DFT results

niobium tin sulfide NbSn₃S₈ [P-3m1] by HISS+SOC -> calculated band gap 0.00 eV
yttrium ruthenium antimonide YRu₂Sb₂ [I4/mmm] by GGA-PBEsol -> calculated band gap 0.00 eV
RbMgAgTe2 [I-4m2], +1% uniaxial strain along [001] by DFT-LDA -> calculated band gap 1.46 eV
Cd₆S₅Se [Pmm2] by B1WC -> calculated band gap 1.74 eV